{"formula": "monoclinic TaTi3HfN5", "sg": "Cm", "xc": "r2SCAN with the coupling to phonons", "electronic heat capacity coefficient γel (r2SCAN functional) [mJ/(mol K²)]": 15.86}
{"formula": "cubic InMg6LiO8", "sg": "Fm-3m", "xc": "r2SCANh", "formation enthalpy [eV/atom]": -2.70}
{"formula": "hexagonal SnIn", "sg": "P63/mmc", "xc": "r²SCAN", "D_calc [g cm⁻³]": 7.22, "energy relative to competing phases [meV atom⁻¹]": 118, "atomization energy per atom [eV/atom]": 2.71, "N(EF) [per eV per atom]": 0.51}
{"formula": "orthorhombic Al2Si2O7", "sg": "Fdd2", "xc": "HSE", "magnetic moment per atom [μB per atom]": 0.00}
{"formula": "(10-11) rhombohedral ZnLaO surface", "sg": "R-3m", "xc": "r²SCAN", "surface energy per unit area [J m-2]": 0.77}
{"formula": "AuBr", "sg": "F-43m", "xc": "r2SCAN+rVV10", "D_calc [g cm⁻³]": 7.97, "energy relative to competing phases [meV atom⁻¹]": 346, "atomization energy per atom [eV/atom]": 2.42, "N(EF) [per eV per atom]": 0.02, "experiment": "AuBr (phase not stated): density 7.9 g/cm³, cohesive energy 494 kJ/mol (heats of formation)"}
{"formula": "orthorhombic SnZrO4", "sg": "Cmmm", "case": "temperature: 300", "xc": "Boltzmann equation in the hybrid HSE06", "mean phonon thermal conductivity at room temperature from Boltzmann transport with the HSE06 hybrid functional [W/m-K]": 30.33, "smallest principal value of the HSE06 BTE lattice thermal conductivity tensor at room temperature [W/m-K]": 24.41, "anisotropy factor κ_lat(max)/κ_lat(min) at room temperature from the BTE with the HSE06 hybrid functional": 1.68, "average phonon broadening relative to mode frequency at room temperature from the BTE with the HSE06 hybrid functional [%]": 1.26, "HSE06 BTE fraction of phonon thermal conductivity arising from intermode tunneling at room temperature [%]": 1.04}
{"formula": "CuGa2O4", "sg": "I41/amd", "xc": "r2SCAN+U", "slope of wavenumber versus pressure for the highest mode at the Brillouin zone centre [cm⁻¹ per GPa]": 4.73, "mode Grüneisen parameter of the highest-frequency zone-center phonon": 1.24, "pressure-induced shift rate of the highest-frequency Raman peak [cm⁻¹ per GPa]": 4.73, "minimum Grüneisen parameter of zone-center modes above 50 cm⁻¹": -0.60, "hydrostatic bulk modulus [GPa]": 183, "highest Γ-point phonon frequency without LO–TO splitting [1/cm]": 700}
{"formula": "rhombohedral NbInCl3", "sg": "R-3", "xc": "r2SCAN+rVV10", "formation enthalpy [eV/atom]": -1.30}
{"formula": "orthorhombic Ni3Fe3Mn2", "sg": "Pmm2", "xc": "G0W0@PBEsol", "electron lifetime at 2 eV (G0W0 on PBEsol) [fs]": 2.9, "electron IMFP at 2 eV from PBEsol-based G0W0 [nm]": 0.7, "electron IMFP at 5 eV from PBEsol-based G0W0 [nm]": 0.9, "τh at 2 eV (G₀W₀, PBEsol starting point) [fs]": 2.8, "hole IMFP at 2 eV from PBEsol-based G0W0 [nm]": 0.4, "PBEsol-based G₀W₀ electron inelastic mean free path ratio (majority over minority spin) at 2 eV": 30.1}
{"formula": "Fe4CoGe2", "sg": "R-3m", "xc": "GGA-PBEsol", "mean spin polarisation of the phonon-limited current [%]": 45, "max. current spin polarization P_max over all directions (e–ph scattering only) [%]": 80, "absolute value of the average spin polarisation of the phonon-limited current [%]": 45, "ρph(300 K) along the most conductive axis [μΩ·cm]": 15.78}
{"formula": "cubic RuY2", "sg": "Fm-3m", "case": "no spin", "xc": "r²SCAN", "volume per atom [Å3/atom]": 25.6}
{"formula": "rhombohedral CrAlO3", "sg": "R3c", "case": "temperature: 600", "xc": "Boltzmann equation in r2SCAN+U", "mean fractional linewidth ⟨Γ/ω⟩ at T = 600 K from the r2SCAN+U phonon Boltzmann equation [%]": 1.52, "κC/(κP + κC) at T = 600 K (r2SCAN+U phonon BTE) [%]": 4.47}
{"formula": "CsZnScS3", "sg": "Pnma", "xc": "HSE", "calculated energy gap [eV]": 3.25}
{"formula": "monoclinic monocalcium aluminate", "sg": "P21/m", "case": "temperature: 300, mass of: Al, mass: 58.9", "xc": "Boltzmann equation in PET-MAD, on a structure that the potential relaxed and DFT didn't, with Al's mass set to 58.9", "orientationally averaged κph at room temperature from the BTE with a machine-learned force field and an artificial mass for one element [W/m-K]": 13.28, "phonon thermal conductivity κph in the best heat-conducting direction at room temperature with the mass of one atomic species altered (Boltzmann transport, machine learning interatomic potential) [W/m-K]": 14.88, "smallest principal value of the MLIP-based BTE lattice thermal conductivity tensor at room temperature with the mass of one element artificially altered [W/m-K]": 10.37, "MLIP-BTE phonon thermal conductivity anisotropy factor (highest/lowest direction) at room temperature with one element's atomic mass modified": 1.43, "average κL at room temperature without isotope scattering (MLIP, BTE, one element's mass altered) [W/m-K]": 13.33, "mean relative phonon linewidth at room temperature (BTE, machine-learning potential, one element's mass changed) [%]": 1.69}
{"formula": "Li4CuAgSb2", "sg": "P-4m2", "case": "(101) surface", "xc": "r2SCAN+rVV10", "surface energy per unit area [J m-2]": 0.66}
{"formula": "(100) monoclinic BiInLaSb surface", "sg": "C2/m", "xc": "r2SCAN+rVV10", "surface energy per unit area [J m-2]": 0.88}
{"formula": "trigonal Ca9N", "sg": "P-3m1", "case": "no spin", "xc": "r²SCAN", "D_calc [g cm⁻³]": 1.71, "N(EF) [per eV per atom]": 0.979}
{"formula": "hexagonal AlSrSi", "sg": "P-6m2", "xc": "r²SCAN", "volume per atom [Å3/atom]": 24.9}
{"formula": "orthorhombic BeK2Se2", "sg": "Ibam", "xc": "r2SCAN+rVV10", "magnetic moment per atom [μB per atom]": 0.00}
{"formula": "monoclinic RhRuZrY4N", "sg": "C2", "case": "spin-orbit: if heavy", "xc": "phonons alone in r2SCAN, at 300 K", "phonon contribution to the electrical resistivity at room temperature at the r2SCAN level, with any spin-orbit coupling (SOC) correction included [μΩ·cm]": 179.59, "electron mean free path λ at room temperature (r2SCAN, with any SOC correction) [nm]": 1.9}
{"formula": "monoclinic Bi2AsS2", "sg": "C2/m", "xc": "derived from AMSET without the carriers' screening of phonons (r2SCAN's bands fitted to HSE06's, with spin-orbit coupling), and from the phonons' Boltzmann equation (r2SCAN+rVV10)", "maximum p-type thermoelectric figure of merit at 900 K (κL scaled from 300 K)": 0.29}
{"formula": "cubic BiY3LaTe3", "sg": "Pm-3m", "xc": "r²SCAN", "D_calc [g cm⁻³]": 6.64, "energy relative to competing phases [meV atom⁻¹]": 26, "atomization energy per atom [eV/atom]": 4.67, "N(EF) [per eV per atom]": 0.54}
{"formula": "(152) orthorhombic calcium manganite surface", "sg": "Cmcm", "xc": "r2SCAN+U", "surface energy per unit area [J m-2]": 1.38}
{"formula": "tetragonal dizirconium silicide", "sg": "I4/mcm", "case": "spin-orbit: if heavy", "xc": "r²SCAN", "r2SCAN square-wire resistivity ρ (w = 8 nm, T = 300 K, any SOC correction included) [μΩ·cm]": 20.0}
{"formula": "CdAlBiTe", "sg": "R3m", "xc": "r2SCAN+rVV10", "compression modulus [GPa]": 44}
{"formula": "MgAl2SiN4", "sg": "Pmn21", "xc": "HSE", "magnetic moment per atom [μB per atom]": 0.00}
{"formula": "K2Pd3Te4", "sg": "Fddd", "case": "temperature: 300", "xc": "HSE", "largest principal value of the lattice thermal conductivity tensor at room temperature (HSE06, phonon BTE) [W/m-K]": 0.47, "isotopically pure mean κL at room temperature (HSE06, BTE) [W/m-K]": 0.36, "four-phonon scattering fraction for heat-carrying phonons at room temperature (BTE, HSE06) [%]": 20.0, "κ-weighted median phonon MFP (HSE06, BTE, 300 K) [nm]": 5.0, "a-axis lattice thermal conductivity at room temperature (BTE, HSE06) [W/m-K]": 0.43, "κL along b at room temperature (BTE, HSE06) [W/m-K]": 0.47}
{"formula": "tetragonal CoNb7Ti2Hf2", "sg": "P4/mmm", "xc": "r²SCAN", "remark": "the magnetic order is undecided", "magnetic moment per atom [μB per atom]": 0.00}
{"formula": "orthorhombic WTi10MgO24", "sg": "Immm", "xc": "Meep, on r2SCAN with the gap of HSE06", "wire-grid ER (248 nm) [dB]": 41.5, "wire-grid pass-axis transmission (248 nm) [%]": 35}
{"formula": "triclinic NdNO5H2", "sg": "P-1", "xc": "HSE", "remark": "4f levels left out", "calculated minimum direct band gap [eV]": 5.55}
{"formula": "HoSc2Fe9", "sg": "R-3m", "xc": "r²SCAN", "formation enthalpy [eV/atom]": -0.09}